First-principles data

According to transition-state theory on r2SCAN+rVV10, the reaction Ru(EtCp)2 → C14H17Ru* + H* (by C-H scission; Ru(EtCp)2 = bis(ethylcyclopentadienyl)ruthenium) on amorphous MoO3, OH coverage 4.1 nm⁻² (native MoOx model) (1.46 nm² supercell, gas pressure 10 Pa) (remark: this method missed its lab check on sticking probabilities; a by-product's leaving isn't counted; a lower path may exist; an electron probably moves on adsorption; its electronic state is in doubt; one patch of a glass that a learned potential made; the adsorbed molecule is an ion; the product can fall back, so it assumes a further step that takes 1 s; with estimated vibrations) has a log10 of the net rate per site in s⁻¹, ignoring competing reactions (150 °C) of -6.0, a log10 of the net rate per site in s⁻¹, ignoring competing reactions (250 °C) of -2.9, a log10 of the net rate per site in s⁻¹, ignoring competing reactions (350 °C) of -3.8 and a log10 of the net rate per site in s⁻¹, ignoring competing reactions (450 °C) of -5.2.
According to r2SCAN+rVV10, the etch step (*Si)2(*SiH)SiH + H(g) → (*Si)2SiH2 + *SiH (H• breaking the Si-Si dimer bond; doped with As; As in place of a subsurface Si, two bonds from the site) on Si(100)(2×1)-H, one H atop each dimer atom (lateral cell area of 1.18 nm²) (remark: this method missed its lab check on barriers; no saddle was found; semilocal DFT tends to lower or remove radicals' barriers) has an activation barrier (from the start of the path) of 0.00 eV.
At the rev-vdW-DF2//r2SCAN+rVV10 level, the etch step (*O)SiF3 + HF(g) + HF(g) → *OH + HF(g) + SiF4(g) (HF breaking the last Si-O back bond, with a second HF as the proton's relay; once the site has reacted with 2 HF) on α-cristobalite SiO2(101) with a surface fluorine density of 4.9 nm⁻² (periodic slab with a lateral area of 1.63 nm²) (remark: not checked against measurements; a lower adsorbed state, with the proton already passed, may exist) shows a co-adsorption energy of both molecules before reaction (negative if bound) of -0.89 eV.
According to HSE06 ΔSCF on r2SCAN+rVV10 geometries, an O atom (in C12H27HfO3; bonded to C and Hf; accepting an H bond from N; one of 3 alike) of the adsorbed product of the step N-H* + Hf(OtBu)4 → N-Hf(OtBu)3* + tBuOH on (0001) surface of β-Si3N4 with NH2 and NH coverages of 6.0 and 6.0 nm⁻² (at a coverage of 0.67/nm²) (remark: its lab check passed, but had no case like this; the product may have lower forms) has a core-level O 1s binding energy (from the vacuum level of the adsorbate-free surface, calibrated to one measured line) of 534.88 eV.
According to r2SCAN ΔSCF on r2SCAN+rVV10 geometries, an O atom (bonded to H and C; donating an H bond to O) of intact adsorbed tBuCOOH on Mo(110) slab with a p(2×1) array of O adatoms in threefold-coordinated hollows (½ monolayer) (at a coverage of 0.89/nm²) (remark: not checked against measurements) has a core-level O 1s binding-energy shift (relative to O bonded to H and C in gaseous tBuCOOH, after adding the adsorbate-free surface's work function) of -1.49 eV, an initial-state part of the O 1s shift (relative to O bonded to H and C in gaseous tBuCOOH, after adding the adsorbate-free surface's work function) of 1.24 eV and a final-state (screening) part of the O 1s shift (relative to O bonded to H and C in gaseous tBuCOOH, after adding the adsorbate-free surface's work function) of -2.73 eV.
According to ωB97M-V/SMD//B3LYP-D4 with 12 explicit outer waters, the aqueous equilibrium [SnCl(H2O)3]⁺ ⇌ [SnCl(OH)(H2O)2] + H⁺ (remark: this method missed its lab check; the method's mean absolute error on like measurements is 1.6 log units) has a pKa at 25 °C of 2.6 and a standard Gibbs energy of reaction at 25 °C of 14.7 kJ/mol.
According to HSE06 on r2SCAN+rVV10 geometries, wurtzite AlN:Sc with 33.3% cation substitution and Sc columns running along the c axis (stress-free Al32Sc16N48 supercell, coherent polarization reversal via the layered hexagonal structure) (remark: not checked against measurements) has a switching barrier of 104.1 meV per formula unit.
According to r²SCAN, a freestanding [100]-oriented nanowire, 0.96 nm in diameter, of cubic IrAl [Pm-3m, no. 221] (16 atoms per unit cell, composition Al8Ir8) has a share of the bulk's bonds lost in the ideal cut (bonds of up to 3.11 Å) of 27 % and a share of undercoordinated atoms in the ideal cut of 75 %.
At the r²SCAN level, H interstitial in amorphous In-Ga-Zn-O (In:Ga:Zn = 10:1:1) (charge state -1, H forms a hydroxyl on an O with three In neighbours (2.19, 2.29, 2.33 Å), nearest other O 2.38 Å from H) (remark: a learned potential made the glass; this method's wavenumbers just missed their lab check) shows a harmonic O-H stretch wavenumber of 3675 cm-1, a O-H bond length of 0.970 Å and a Bader charge of H of 0.60 e.
At the optB88-vdW//rev-vdW-DF2 level, the reaction IrF6(g) + 3 H2O(g) → Ir(s) + 3/2 O2(g) + 6 HF(g) (remark: this method missed its lab check, putting depositions too far uphill) shows an electronic reaction energy of 1.56 eV, a reaction free energy with each gas at 1 bar (200 °C) of -0.95 eV, a reaction free energy with each gas at 1 bar (300 °C) of -1.43 eV and a reaction free energy with each gas at 1 bar (400 °C) of -1.92 eV.
According to r2SCAN+rVV10, HNMe2 adsorbed on θ-TaN(0001), with a full layer of NH in the places of the next N (coverage 1.12 per nm², intact) (remark: an idealized termination) has a shortest nonbonded distance from adsorbate H to surface Ta of 3.06 Å.
At the r2SCAN+rVV10 level, the etch step ClF3(g) → ClF (on 1 O) + 2 F (each on 1 Hf) (ClF3 breaking its Cl-F bond) on clean (-111)-oriented slab of monoclinic HfO2 (lateral cell area of 1.31 nm²) (remark: not checked against measurements) shows an adsorption energy before reaction (negative if bound) of -1.28 eV and a reaction energy (from the separated reactants to the product) of -3.93 eV.
At the r²SCAN level, a Zn atom (bonded to 4 O at 1.90 to 2.09 Å) in amorphous In-Ga-Zn oxide (In:Ga:Zn = 2:1:1) (defect-free, quenched sample 3) (remark: such values missed their lab check; a learned potential made the glass) shows a quadrupole coupling C_Q of ⁶⁷Zn of 27.0 MHz and a field-gradient asymmetry η of 0.59.
At the RPBE ΔSCF on r2SCAN+rVV10 geometries level, a C atom (bonded to 3 C and Ru; one of 2 alike) of intact adsorbed tricarbonyl(2,3-dimethylbutadiene)ruthenium on 0.25 ML O(hcp)/Ru(0001)-(2×2) (at a coverage of 0.99/nm²) (remark: its lab check passed, but had no case like this; at best metastable, as a reacted form is lower) shows a core-level C 1s binding energy (from the Fermi level, calibrated to one measured line) of 284.84 eV.
At the ωB97M-V/SMD//B3LYP-D4 level, NH2O⁻ attack on cluster-modeled low-k organosilicate (Si(OSiH3)3-CH3) in water with Si-C bond rupture (associative pathway, 3 additional explicit waters, etchant concentration 1 mol/L) (remark: this method missed its lab check; B3LYP-D4 and ωB97M-V disagree, so the saddle may be misplaced) shows a gas-phase electronic part of the Gibbs energy barrier at 25 °C of -0.9 kJ/mol, a continuum solvation part of the Gibbs energy barrier at 25 °C of 46.1 kJ/mol, a zero-point part of the Gibbs energy barrier at 25 °C of 9.3 kJ/mol, a thermal enthalpy part of the Gibbs energy barrier at 25 °C of -6.0 kJ/mol and an entropic (-TΔS) part of the Gibbs energy barrier at 25 °C of 73.1 kJ/mol.
At the r2SCAN + transition-state theory level, interstitial H in amorphous In-Ga-Zn oxide (In:Ga:Zn = 4:1:1) (174-atom sample no. 1) (remark: a learned potential made the glass; the activation energy is too high, to judge by measurements) shows a log10 of the defect's diffusivity in cm²/s (charge +1, at 100 °C) of -20.8, a log10 of the defect's diffusivity in cm²/s (charge +1, at 200 °C) of -16.7, a log10 of the defect's diffusivity in cm²/s (charge +1, at 300 °C) of -14.0 and a log10 of the defect's diffusivity in cm²/s (charge +1, at 400 °C) of -12.2.
At the r²SCAN level, a Ga atom (neighbours O at 1.80, 1.80, 1.82 and 1.92 Å; nearest metal Zn at 2.91 Å; 2.46 Å from the defect) at interstitial H (charge +1; as a hydroxyl; nearest metals Ga at 2.5 Å, Zn at 2.5 Å, Zn at 2.5 Å, Zn at 2.6 Å and Zn at 2.9 Å) in amorphous In-Ga-Zn-O (In:Ga:Zn = 1:1:4) (remark: not checked against measurements; a learned potential made the glass; without the cell's charged background, about 0.2 eV higher per unit of positive charge; with the core hole its sign may differ) shows an initial-state Ga 1s binding-energy shift (relative to its element's mean in the defect-free film) of 0.04 eV and an initial-state Ga 1s binding-energy shift (relative to the same atom without the defect) of 0.60 eV.
At the r2SCAN-D4/SMD//B3LYP-D4 level, the aqueous cleavage of the Si-H bond of Si(GeH3)2F-H (a cluster model of SiGe) by HF2⁻ (3 further explicit waters, etchant at 1 mol/L, associative path) (remark: this method missed its lab check) shows a Gibbs energy of the reactant complex relative to the separated reactants (25 °C) of 22.7 kJ/mol, a Gibbs energy of the first intermediate relative to the separated reactants (adduct, 25 °C) of 14.0 kJ/mol, a Gibbs energy of the second transition state relative to the separated reactants (Si-F forms and H transfer, 25 °C) of 43.1 kJ/mol, a Gibbs energy of the second intermediate relative to the separated reactants (adduct, 25 °C) of 35.6 kJ/mol, a Gibbs energy of the third transition state relative to the separated reactants (Si-H breaks and H transfer, 25 °C) of 34.3 kJ/mol and a Gibbs energy of the product complex relative to the separated reactants (25 °C) of -87.2 kJ/mol.
At the LAK on r2SCAN geometries level, an O atom (bonded to 1 In, 1 Ga and 2 Zn; 2.77 Å from the defect) at interstitial H (charge +1; as a hydroxyl; nearest metals Zn at 2.5 Å, In at 2.5 Å, Zn at 2.8 Å, In at 2.8 Å and Zn at 2.8 Å) in amorphous In-Ga-Zn-O (In:Ga:Zn = 1:3:6) (remark: such values missed their lab check; a learned potential made the glass) shows a quadrupole coupling C_Q of ¹⁷O of 2.82 MHz.
At the r²SCAN level, a free-standing 0.75 nm thick (100) film of RuAl [Pm-3m] (5 atomic layers, both faces Al-terminated, with 5.6 Cl atoms/nm² adsorbed in an ordered layer on the top face, 300 K, current along [010]) (remark: not checked against measurements) shows a ballistic conductance per width of 5.88 G₀/nm, a ballistic conductance per cross-sectional area of 0.610 ×10¹⁵ S/m², a ratio to the bulk's ballistic conductance per area of 0.482, a ratio to the bulk's conductivity (at the same constant relaxation time) of 0.432 and a ratio to the clean film's ballistic conductance (along the same crystal direction) of 1.22.
According to r²SCAN, a Ga atom (bonded to 4 O and 1 H; to 4 O without the defect; 2.04 Å from the defect) at an O vacancy holding one H (charge -1; as H on metal; the missing O was bonded to 3 Ga; nearest metals Ga at 2.1 Å, Ga at 2.2 Å, Ga at 2.3 Å, Ga at 3.1 Å and Ga at 3.7 Å) in amorphous In-Ga-O with In:Ga = 1:5 (remark: not checked against measurements; a learned potential made the glass; metals trap two of the electrons, and in HSE06 such forms are almost never as stable as charge +1; includes a lasting rearrangement of the glass; without the cell's charged background, about 0.2 eV higher per unit of positive charge; with the core hole its sign may differ) has an initial-state Ga 1s binding-energy shift (relative to its element's mean in the defect-free film) of 0.18 eV and an initial-state Ga 1s binding-energy shift (relative to the same atom without the defect) of -0.07 eV.
According to r2SCAN+rVV10, Al0.75Sc0.25N (wurtzite), Ga content 16.7% of cation sites ((0001) film, -1% biaxial strain, one Al28Sc12Ga8N48 SQS) has an effective coordination number of Al of 4.0, a mean bond length of Al of 1.893 Å, an effective coordination number of Ga of 4.0, a mean bond length of Ga of 1.949 Å, an effective coordination number of Sc of 4.0 and a mean bond length of Sc of 2.064 Å.
According to r2SCAN+rVV10 with PBEsol's Born charges and ε∞, TiO2 (anatase, 8 f.u.) with Ti partially replaced by 1 Be and 1 W (most stable configuration found, cell and ions fully relaxed, P1 symmetry, ideal anatase axes (a ≤ b), single-domain response at fixed strain, T = 0 K) (remark: this method missed its lab check; the cell is polar, so this may be a frozen ferroelectric's response) has a lowest principal static permittivity of 22.6, a middle principal static permittivity of 41.5 and a highest principal static permittivity of 44.0.
At the r²SCAN level, a freestanding (111) thin film (t = 0.61 nm) of cubic TiN (titanium mononitride) [Fm-3m, no. 225] (5-layer slab, Ti-terminated on both sides) (remark: magnetic here, unlike the bulk, perhaps spuriously) shows a relaxed interlayer spacing (layers 1 and 2 from the top) of 1.139 Å, a relaxed interlayer spacing (layers 2 and 3 from the top) of 1.248 Å and a relaxed interlayer spacing (layers 3 and 4 from the top) of 1.248 Å.